First-principles data

| Formula | Space group | Functional | Result |
|---|---|---|---|
| NaGe₆As₆ | C2/m, No. 12 | r2SCAN+rVV10 | net magnetic moment 0.00 μB/atom |
| NaAgCdAs₂ | I4̄m2, No. 119 | r2SCAN | formation energy -0.20 eV/atom |